Computed values

NiV2S4 (C2/m), neutral Ni vacancy, Ni-rich; DFT (r2SCAN); E_form: 1.0 eV
MoB3 (R-3m), (01-12) surface, ending in 2 B over MoB2 and, on the other side, ending in MoB2 over MoB2; DFT (r2SCAN); surface energy averaged over both terminations: 2.96 J m-2; average tensile surface stress (τ11 + τ22)/2: 1.6 N/m
MgSnO3 (R3c, no. 161), H interstitial; DD-RSH-CAM; transition level ε(+1/0) measured from the VBM: 5.52 eV; donor ionization energy (+1/0): 0.04 eV
MgAl2O4 spinel (Fd-3m), N on O's site; hybrid DFT (HSE06); 0–0 transition energy for electron capture starting from charge state 0: 4.44 eV; lattice reorganization energy λ (e⁻ capture, initial q = 0): 1.55 eV; average phonon energy ⟨ħω⟩ for electron trapping at a defect of charge 0: 79 meV; lower bound on the HR factor for electron capture at charge 0: 19.6; classical electron capture barrier ΔEb (initial charge 0): 1.34 eV; emission peak energy for radiative electron capture in charge state 0: 2.88 eV